Computed values

formula, symmetry, theory, remark, result
TlBiPa2O8, I-4, r2SCAN, -, electron mass (in the ab plane) 1.6 m_e
CaZn2TeO6, R3, r²SCAN with spin–orbit coupling, -, valence spin splitting 21 meV; conduction spin splitting 0.00 meV
La2Cu, I4/mmm, r2SCAN, -, mean Bader charge (La) 0.69 e; mean Bader charge (Cu) -1.37 e
Co2VSi, P4/mmm, r2SCAN, -, quadrupole coupling size (V) 2.80 MHz; highest NQR line (V) 0.599 MHz; field gradient Vzz (Si) -1.55 ×10²¹ V/m²; field gradient's asymmetry (Si) 0.00
Ti6ZnTe2, P-62m, r2SCAN, -, interband ε2 (0.5 eV) 74; interband ε2 (0.75 eV) 55; interband ε2 (1 eV) 43; interband ε2 (1.25 eV) 32; interband ε2 (1.5 eV) 27; interband ε2 (2 eV) 21
FeRh2Zn, P4/mmm, r2SCAN, "metallic, and in good metals electrons carry most of the heat", bulk over shear modulus 2.17; longitudinal sound speed 5.74 km/s; transverse sound speed 3.07 km/s; mean sound speed 3.43 km/s; Debye temperature 431 K; minimum lattice thermal conductivity 1.2 W/(m K)
K4AsH, C2/c, r²SCAN+rVV10, -, volume 36 Å³/atom
TaRuIrGa, I-4m2, r2SCAN, -, "electrons per atom (filled shells, Ga 4s) 1.1; band centre from the Fermi level (filled shells, Ga 4s) -7.99 eV; electrons per atom (filled shells, Ga 4p) 2.4; band centre from the Fermi level (filled shells, Ga 4p) -4.43 eV"